DFT results

With HSE, we obtain for Pt on Ge's site in diamond-cubic Ge [Fd-3m] (at the measured lattice, charge +1, spin 1/2, about C3v symmetry, nucleus: Pt with 4 Ge at 2.41 Å, part of the defect and with the most spin) (remark: transition-metal guests' couplings missed their lab check; sensitive to the k-mesh; much of the isotropic part may be the PAW potential's error; rough, as it's sensitive to the k-mesh; the orbital term is left out, and may be large) a ¹⁹⁵Pt hyperfine A-tensor eigenvalue closest to zero of 227 MHz, a middle-magnitude principal ¹⁹⁵Pt HFCC of -541 MHz, a ¹⁹⁵Pt hyperfine A-tensor eigenvalue of greatest magnitude of -541 MHz and a core-polarisation contribution to the ¹⁹⁵Pt Fermi-contact hyperfine constant of -158 MHz.